When Mg2YLa5 (space group I4/mmm, #139) is calculated with r2SCAN meta-GGA, the absorption of a small sphere in water (400 to 700 nm) is 17 μm²/μm³ and the absorption of a small sphere in water (700 to 1350 nm) is 4.2 μm²/μm³.

We ran r2SCAN+rVV10 on Sc2BiSb (space group P63/mmc) and found that its absorption of a small sphere in water (400 to 700 nm) is 12 μm²/μm³ and its absorption of a small sphere in water (700 to 1350 nm) is 4.4 μm²/μm³.

We ran r2SCAN+rVV10 on SnY2Se (space group I4_1/amd, #141) and found that its absorption of a small sphere in water (400 to 700 nm) is 17 μm²/μm³ and its absorption of a small sphere in water (700 to 1350 nm) is 6.7 μm²/μm³.

When Sn4Ni3U3 (space group I-43d, #220) is calculated with r2SCAN meta-GGA, the absorption of a small sphere in water (400 to 700 nm) is 14 μm²/μm³ and the absorption of a small sphere in water (700 to 1350 nm) is 5.0 μm²/μm³.

We ran r2SCAN meta-GGA on SrIr2Ga9 (space group P6/mmm) and found that its absorption of a small sphere in water (400 to 700 nm) is 9.3 μm²/μm³ and its absorption of a small sphere in water (700 to 1350 nm) is 2.4 μm²/μm³.

When CuCr2Se4 (space group Fd-3m) is calculated with r2SCAN meta-GGA, the absorption of a small sphere in water (400 to 700 nm) is 11 μm²/μm³ and the absorption of a small sphere in water (700 to 1350 nm) is 8.9 μm²/μm³.

When Pd2As (space group Amm2, #38) is calculated with r2SCAN meta-GGA, the absorption of a small sphere in water (400 to 700 nm) is 17 μm²/μm³ and the absorption of a small sphere in water (700 to 1350 nm) is 5.0 μm²/μm³.

When Bi3InPd4Ba2 (space group P-4m2, #115) is calculated with r2SCAN+rVV10, the absorption of a small sphere in water (400 to 700 nm) is 28 μm²/μm³ and the absorption of a small sphere in water (700 to 1350 nm) is 6.8 μm²/μm³.

When PtRu5Ta6 (space group Immm, #71) is calculated with r2SCAN meta-GGA, the absorption of a small sphere in water (400 to 700 nm) is 8.9 μm²/μm³ and the absorption of a small sphere in water (700 to 1350 nm) is 5.9 μm²/μm³.

We ran r2SCAN meta-GGA on Pd2YLa (space group Amm2, #38) and found that its absorption of a small sphere in water (400 to 700 nm) is 20 μm²/μm³ and its absorption of a small sphere in water (700 to 1350 nm) is 8.1 μm²/μm³.

We ran r2SCAN meta-GGA on HfAuZn (space group P-62m) and found that its absorption of a small sphere in water (400 to 700 nm) is 14 μm²/μm³ and its absorption of a small sphere in water (700 to 1350 nm) is 3.8 μm²/μm³.

We ran r2SCAN meta-GGA on Hf2YN3 (space group Immm, #71) and found that its absorption of a small sphere in water (400 to 700 nm) is 59 μm²/μm³ and its absorption of a small sphere in water (700 to 1350 nm) is 1.2 μm²/μm³.

We ran r2SCAN meta-GGA on Ca4In2Ga (space group R-3m) and found that its absorption of a small sphere in water (400 to 700 nm) is 30 μm²/μm³ and its absorption of a small sphere in water (700 to 1350 nm) is 5.2 μm²/μm³.

When Ra3Mg2Sb4 (space group C2/m) is calculated with r2SCAN+rVV10, the absorption of a small sphere in water (400 to 700 nm) is 6.5 μm²/μm³ and the absorption of a small sphere in water (700 to 1350 nm) is 1.0 μm²/μm³.

We ran r2SCAN meta-GGA on Tm3Ru (space group Pnma) and found that its absorption of a small sphere in water (400 to 700 nm) is 14 μm²/μm³ and its absorption of a small sphere in water (700 to 1350 nm) is 5.7 μm²/μm³.

We ran r2SCAN meta-GGA on La2CF (space group R-3m, #166) and found that its absorption of a small sphere in water (400 to 700 nm) is 14 μm²/μm³ and its absorption of a small sphere in water (700 to 1350 nm) is 20 μm²/μm³.

We ran r2SCAN meta-GGA on ZnPd2Mg4 (space group P4/mmm, #123) and found that its absorption of a small sphere in water (400 to 700 nm) is 21 μm²/μm³ and its absorption of a small sphere in water (700 to 1350 nm) is 2.1 μm²/μm³.

We ran r2SCAN meta-GGA on AlAu2Pd5 (space group I4/mmm, #139) and found that its absorption of a small sphere in water (400 to 700 nm) is 18 μm²/μm³ and its absorption of a small sphere in water (700 to 1350 nm) is 3.7 μm²/μm³.

We ran r2SCAN meta-GGA on Ni3La2Sb4 (space group P-4m2, #115) and found that its absorption of a small sphere in water (400 to 700 nm) is 17 μm²/μm³ and its absorption of a small sphere in water (700 to 1350 nm) is 6.7 μm²/μm³.

We ran r2SCAN meta-GGA on Ni2MgY2 (space group Cmmm, #65) and found that its absorption of a small sphere in water (400 to 700 nm) is 21 μm²/μm³ and its absorption of a small sphere in water (700 to 1350 nm) is 5.6 μm²/μm³.

We ran r2SCAN meta-GGA on ZnAu5La6 (space group Immm, #71) and found that its absorption of a small sphere in water (400 to 700 nm) is 32 μm²/μm³ and its absorption of a small sphere in water (700 to 1350 nm) is 6.5 μm²/μm³.

When Cu2Pd2As (space group C2/c, #15) is calculated with r2SCAN meta-GGA, the absorption of a small sphere in water (400 to 700 nm) is 19 μm²/μm³ and the absorption of a small sphere in water (700 to 1350 nm) is 5.3 μm²/μm³.

When SnAu3Ag4 (space group Immm, #71) is calculated with r2SCAN meta-GGA, the absorption of a small sphere in water (400 to 700 nm) is 26 μm²/μm³ and the absorption of a small sphere in water (700 to 1350 nm) is 2.2 μm²/μm³.

We ran r2SCAN meta-GGA on AuPtSb (space group C2/m, #12) and found that its absorption of a small sphere in water (400 to 700 nm) is 16 μm²/μm³ and its absorption of a small sphere in water (700 to 1350 nm) is 3.5 μm²/μm³.

When Al8PdSc2 (space group P4/mmm, #123) is calculated with r2SCAN meta-GGA, the absorption of a small sphere in water (400 to 700 nm) is 11 μm²/μm³ and the absorption of a small sphere in water (700 to 1350 nm) is 5.1 μm²/μm³.

We ran r2SCAN meta-GGA on SnGaInAg (space group Pmm2, #25) and found that its absorption of a small sphere in water (400 to 700 nm) is 6.6 μm²/μm³ and its absorption of a small sphere in water (700 to 1350 nm) is 1.7 μm²/μm³.

When RuBaAsF (space group P4/nmm, #129) is calculated with r2SCAN meta-GGA, the absorption of a small sphere in water (400 to 700 nm) is 16 μm²/μm³ and the absorption of a small sphere in water (700 to 1350 nm) is 3.2 μm²/μm³.

When Mg3CaBa4 (space group Pmmm, #47) is calculated with r2SCAN meta-GGA, the absorption of a small sphere in water (400 to 700 nm) is 34 μm²/μm³ and the absorption of a small sphere in water (700 to 1350 nm) is 9.0 μm²/μm³.

We ran r2SCAN meta-GGA on Ca3Ga2GeSi (space group Imm2) and found that its absorption of a small sphere in water (400 to 700 nm) is 11 μm²/μm³ and its absorption of a small sphere in water (700 to 1350 nm) is 5.8 μm²/μm³.

When Mo5W2 (space group R-3m, #166) is calculated with r2SCAN meta-GGA, the absorption of a small sphere in water (400 to 700 nm) is 9.2 μm²/μm³ and the absorption of a small sphere in water (700 to 1350 nm) is 4.8 μm²/μm³.

When AlRh6Mg5 (space group Immm, #71) is calculated with r2SCAN meta-GGA, the absorption of a small sphere in water (400 to 700 nm) is 24 μm²/μm³ and the absorption of a small sphere in water (700 to 1350 nm) is 6.6 μm²/μm³.

When In3Pd2Ba2 (space group C2/m, #12) is calculated with r2SCAN meta-GGA, the absorption of a small sphere in water (400 to 700 nm) is 23 μm²/μm³ and the absorption of a small sphere in water (700 to 1350 nm) is 6.9 μm²/μm³.